Compound, Symmetry, Case, Method, Remark, Result
monoclinic zirconium oxide, -, "defect pair of a Sr-on-Zr substitution and a N-on-O substitution, charge +2, spin 1/2, on the O site with 3 Zr at a mean 2.09 Å, about C1 symmetry, nucleus: Zr with 6 O at 2.07 to 2.20 Å and 1 N at 2.41 Å, 2.41 Å from the atom with the most spin", DD-PBE0 on HSE06 geometries, -, e²qQ/h (⁹¹Zr) -46.5 MHz; local spin population from Voronoi analysis -0.004 electrons
ordered Hf0.5Zr0.5O2, Pc, "Ag-on-Hf substitution, polar orthorhombic phase, Hf and Zr in alternate (001) planes, charge -2, spin 1/2, about C1 symmetry, nucleus: Zr with 7 O at 2.05 to 2.24 Å, 3.44 Å from the atom with the most spin", PBEsol on HSE06 geometries, not checked against measurements, e²qQ/h (⁹¹Zr) -18.9 MHz